HSE06 hybrid DFT gives BiSbF8 (space group P-1, #2) a net spin moment of 0.0 μB per atom.
r2SCAN meta-GGA gives Sc8In23MoS47Cl (space group P1, #1) (remark: the magnetic order is undecided) a net spin moment of 0.0 μB per atom.
vdW-DF3-opt2 predicts that half-Heusler ZrPtSn has a net spin moment of 0.0 μB per atom.
r2SCAN meta-GGA gives Cu2GeS3 (space group Imm2, #44) a net spin moment of 0.0 μB per atom.
r2SCAN meta-GGA gives In2ThN2 (space group Cm, #8) a net spin moment of 0.0 μB per atom.
r2SCAN+U gives Ba8Cu6I2O15 (space group Fm-3m, #225) a net spin moment of 0.0 μB per atom.
r2SCAN meta-GGA gives Rb2O2 (space group P-62m, #189) a net spin moment of 0.0 μB per atom.
r2SCAN meta-GGA predicts that LaThRu2 (space group I-4m2) has a net spin moment of 0.0 μB per atom.